When the 180° domain wall on (11-20) in wurtzite CuBr (the armchair inversion boundary) is calculated with r2SCAN+rVV10, the mean bond length of Cu (inside a domain) is 2.432 Å, the mean bond length of Cu (at the wall) is 2.490 Å and the mean bond length of Cu (at the moving wall's transition state) is 2.470 Å.
When the 180° polarization domain wall on (31$\bar{4}$0) in wurtzite-structure CuI (array of kinks spaced 3.5 cells apart on an IDB*, wall moves as the kinks move, +3% equibiaxial strain in the (0001) plane) is calculated with r2SCAN+rVV10, the mean bond length of Cu (inside a domain) is 2.623 Å, the mean bond length of Cu (at the wall) is 2.638 Å and the mean bond length of Cu (at the moving wall's transition state) is 2.630 Å.